Computed values

Within LAK on r2SCAN geometries, W-doped Zn$_{2}$SnO$_{4}$ (P$_{4122}$) with 6.25% of the Sn sites substituted (7.7×10²⁰ cm⁻³) (neutral dopants in a periodic supercell, undoped r2SCAN lattice parameters, without SOC) (remark: not checked against measurements; dopant states pin the Fermi level, so the carrier count is an estimate) is found to have an average energy of the spin-minority W d-derived level within the conduction band, referenced to the valence-band maximum of 4.04 eV, a minority-spin W d conduction-band level bottom above the VBM of 3.78 eV, a highest energy of the minority-spin W d-like states in the conduction band above the top of the valence band of 4.42 eV, an electron filling of the minority-spin tungsten d level within the conduction band of 0.0 % and a share on W of the minority-spin W d level in the conduction band of 59 %.